Task: estimate the r2SCAN+rVV10 result for NiIrSi₂ [Pmn2₁, No. 31].
Answer: calculated band gap 0.0 eV

Q: What does PBEsol give for the Ti₄CoAlN₂(112̄0) surface [P6̄m2, No. 187] (7.3 Å thick film)?
A: The mean distance to the nearest neighbour is 2.129 Å, the distance between the film's outermost nuclei is 5.889 Å and the shortest distance between two atoms is 1.927 Å.

Task: estimate the PBEsol result for the Ga_Sn defect in SnSi₃C₄ [P4̄3m, No. 215] (sublattice concentration 1/4).
Answer: lattice constant a 4.499 Å, mean distance from the doped site to its 4 nearest neighbours 2.001 Å and change in volume per atom -1.608 %

Q: What does PBE give for the ε-iron monosilicide(001) surface (8.9 Å thick film) (remark: doubtful)?
A: The work function is 4.6 eV.

Task: estimate the PET-OMat-S+D3(BJ) (machine-learned potential) result for Bi₂ScSbS₃Te₃ [Cm, No. 8].
Answer: bulk modulus 28 GPa

Task: estimate the PBE result for arsenopyrite iron arsenic sulfide (remark: doubtful: it includes the strain energy of another functional's geometry).
Answer: energy of formation -0.4 eV per atom

Task: estimate the PBE result for Na₃TaNb₂O₉ [P3̄m1, No. 164] (remark: doubtful).
Answer: mean electron mass 0.41 electron masses

Task: estimate the LDA result for a 2D slab of SnMoS₄ [Cm, No. 8] (2 layers thick).
Answer: work function 6.0 eV

Q: What does PBEsol give for ScNi₂Al₃ [P3̄m1, No. 164]?
A: The density is 4.721 g/cm³, the mean distance to the nearest neighbour is 2.532 Å, the lattice constant a is 4.168 Å, the lattice constant c is 5.689 Å, the mean distance from Sc to its 8 nearest neighbours is 2.848 Å and the mean distance from Ni to its 8 nearest neighbours is 2.606 Å.

Task: estimate the PBE result for the (001) surface of rock-salt TiN [Fm-3m] (8.5 Å film).
Answer: surface energy 1.3 J/m²

Task: estimate the LDA+U result for the Sn_Cr defect in calcite-type chromium borate (sublattice concentration 1/8).
Answer: net spin moment of the cell 22 μB and largest spin moment on one atom 3.048 μB

Q: What does PBEsol give for the ThWB₄(010) surface [Cmmm, No. 65] (4.8 Å thick film)?
A: The work function is 3.3 eV.